Simulation summary

r2SCAN predicts that a neutral Mg-on-Ca antisite (17-fold site) in Ca3Mg3In8 (C2/m) (28-atom cell) has a mean radial shift ⟨Δr⟩ of the defect's first neighbours (negative if inward) of -0.020 angstrom and a maximum atomic displacement in the host lattice of 0.064 angstrom. r2SCAN predicts that a neutral vanadium-on-Nb antisite in monoclinic Nb2V5Mo5 (C2/m) (36-atom supercell) has a mean radial shift ⟨Δr⟩ of the defect's first neighbours (negative if inward) of -0.034 angstrom and a maximum atomic displacement in the host lattice of 0.046 angstrom. r2SCAN predicts that a neutral In-on-Al antisite (next to 4 P) in In5Al2N2P5 (Imm2) (28-atom cell) has a mean radial shift ⟨Δr⟩ of the defect's first neighbours (negative if inward) of 0.141 angstrom and a maximum atomic displacement in the host lattice of 0.148 angstrom. r2SCAN gives a neutral missing Zn atom in tetragonal PtCu6Zn (P4/mmm) (32-atom supercell) a mean radial shift ⟨Δr⟩ of the defect's first neighbours (negative if inward) of -0.031 angstrom and a maximum atomic displacement in the host lattice of 0.034 angstrom. r2SCAN predicts that a neutral Cu vacancy in Sc2PdCu (Fm-3m) (32-atom cell) has a mean radial shift ⟨Δr⟩ of the defect's first neighbours (negative if inward) of -0.022 angstrom and a maximum atomic displacement in the host lattice of 0.033 angstrom. r2SCAN gives a neutral missing Zr atom in cubic ZrCu4Zn (F-43m) (24-atom supercell) a mean radial shift ⟨Δr⟩ of the defect's first neighbours (negative if inward) of -0.045 angstrom and a maximum atomic displacement in the host lattice of 0.197 angstrom. r2SCAN predicts that a neutral missing Ba atom (next to 4 Pd and 8 Sn) in orthorhombic Ba2PdSn3 (Fmmm) (24-atom supercell) has a mean radial shift ⟨Δr⟩ of the defect's first neighbours (negative if inward) of -0.001 angstrom and a maximum atomic displacement in the host lattice of 0.137 angstrom. r2SCAN predicts that a neutral Te vacancy (site 2 of 4) in CsTe4 (P21/c) (40-atom cell) has a mean radial shift ⟨Δr⟩ of the defect's first neighbours (negative if inward) of -0.470 angstrom and a maximum atomic displacement in the host lattice of 1.329 angstrom.